Calculated properties

Crystal & System & Theory & Remark & Ionization energy [eV] \\
\hline
ordered In0.5Ga0.5S0.5Se0.5 & 2D sheet & PBE+D3(BJ) & doubtful & 6.39 \\
ZrSSe & 2D sheet & LDA & doubtful & 6.01 \\
MoTe2 & 2D sheet, double layer, interlayer rotation 180°, Te–Te eclipsed across the interface & HSE06@PBE & doubtful: the step to a band edge, which was taken from another method's bands, may not hold here & 4.95 \\
ordered In0.5Ga0.5Se & 2D sheet, 2L, θ = 180°, Se-over-hollow registry & PBE+D3 & doubtful & 5.32 \\